{"formula": "LiTl2CuSiTe4", "sg": "C222", "xc": "r2SCAN+rVV10", "calculated bandgap energy [eV]": 0.50}
{"formula": "BaYNiO4", "sg": "P4/mmm", "xc": "r2SCAN+U", "net magnetization [μ_B/atom]": 0.00}
{"formula": "Ca5CAs2", "sg": "C2/m", "xc": "r²SCAN", "mean atomic volume [Å3/atom]": 25.9}
{"formula": "ScHf5Nb2Mn8Fe3", "sg": "P-6m2", "xc": "r²SCAN", "E_form [eV per atom]": -0.13}
{"formula": "CoPd5Te", "sg": "P4/mmm", "xc": "r²SCAN", "net magnetization [μ_B/atom]": 0.00}
{"formula": "YMg3P3", "sg": "P-31m", "xc": "r2SCAN+rVV10", "mean atomic volume [Å3/atom]": 21.9}
{"formula": "Cu2HfRuS5", "sg": "C2", "xc": "r2SCAN+rVV10", "E_form [eV per atom]": -0.80}
{"formula": "Sr2ZnSiS5", "sg": "P21/c", "xc": "r²SCAN", "net magnetization [μ_B/atom]": 0.00}